First-principles data

Compound; Symmetry; Method; Result
TiTaPt₂AlCu₃; Pmm2, No. 25; r2SCAN; cell volume per atom 14.3 A^3/atom
ordered Ta₀.₇₅Nb₀.₂₅Mo; P4/mmm, No. 123; PET-OMat-S (machine-learned potential); min. optical phonon freq. at Γ (imag. as negative) 101.9 cm^-1